DFT results

VTaAs2Br2, nanosheet by optB86b-vdW -> magnetic moment 0.19 μB/atom